Calculated properties

Calculations on Sr2Pd4CuSb3 (P-4m2) with DFT-r2SCAN yield a crystallographic density Dx of 7.73 g/cc. Calculations on Zr4CuC2S (P-6m2) with DFT-r2SCAN yield a crystallographic density Dx of 6.36 g/cc. With DFT-r2SCAN, we obtain for glaserite-type rubidium lutetium double phosphate a crystallographic density Dx of 4.63 g/cc. Calculations on HfFeCo2B (P4/mmm) with DFT-r2SCAN yield a crystallographic density Dx of 10.6 g/cc. With DFT-r2SCAN, we obtain for LaRhGeSi (P2_1/m) a crystallographic density Dx of 7.18 g/cc. With r²SCAN+U, we obtain for AlCrTiO6 (P4_2nm) a crystallographic density Dx of 4.31 g/cc. With r²SCAN+U, we obtain for MnWF6 (R-3) (remark: elastically unstable) a crystallographic density Dx of 5.11 g/cc. Calculations on Cu5Al6 (Immm) with DFT-r2SCAN yield a crystallographic density Dx of 5.31 g/cc.